Simulation summary

1. LiInAg6O4 (space group R-3m): LDA (remark: doubtful: it includes the strain energy of another functional's geometry) LiAg₃O₂–InAg₃O₂ mixing energy (R3̄m endmembers as reference) 35.73 meV atom⁻¹